First-principles data

AlSiPN4 (R-3) by DFT-r2SCAN -> theoretical density 3.20 g/cm³, cohesive energy 5.54 eV atom⁻¹
Ni3Ga2Al (P-3m1, trigonal) by DFT-r2SCAN -> theoretical density 8.02 g/cm³, E_compound − E_competing phases 28 meV per atom, cohesive energy 4.33 eV atom⁻¹, D(EF) 0.41 per eV per atom
HfTi3N5 (C2/m, monoclinic) by DFT-r2SCAN -> theoretical density 7.11 g/cm³, E_compound − E_competing phases 7 meV per atom, cohesive energy 6.74 eV atom⁻¹, D(EF) 0.23 per eV per atom
zircon GdVO4 by DFT-r2SCAN -> theoretical density 5.48 g/cm³, E_compound − E_competing phases -211 meV per atom, cohesive energy 6.59 eV atom⁻¹; vs observed: density = 5.48 g/cm³ (zircon, single crystal)
NdB3O6 (Pbcn, orthorhombic) by DFT-r2SCAN -> theoretical density 3.72 g/cm³, E_compound − E_competing phases 61 meV per atom
HgBeTe2 (Pmc21, orthorhombic) by r²SCAN+rVV10 -> theoretical density 6.92 g/cm³, cohesive energy 2.68 eV atom⁻¹
TmScO3 (R-3, rhombohedral) by DFT-r2SCAN -> theoretical density 6.88 g/cm³, E_compound − E_competing phases 53 meV per atom
Cs2PbGe (I41cd, tetragonal) by r²SCAN+rVV10 -> theoretical density 5.35 g/cm³, E_compound − E_competing phases 41 meV per atom, cohesive energy 2.51 eV atom⁻¹
VO2 (Pbca, orthorhombic) by r²SCAN+U -> theoretical density 4.47 g/cm³; vs observed: VO2 (P21/c): density = 4.65 g/cm³ (specific gravity)
Ga3Mo4Se10S (P321, trigonal) by r²SCAN+rVV10 -> theoretical density 5.84 g/cm³, E_compound − E_competing phases 9 meV per atom, cohesive energy 4.25 eV atom⁻¹
Tl2In4GeSe8 (P21, monoclinic) by DFT-r2SCAN -> theoretical density 5.81 g/cm³, E_compound − E_competing phases 64 meV per atom, cohesive energy 3.09 eV atom⁻¹
ordered GeTe0.25Se0.75 (R3m, rhombohedral) by r²SCAN+rVV10 -> theoretical density 5.56 g/cm³, E_compound − E_competing phases 65 meV per atom, cohesive energy 3.49 eV atom⁻¹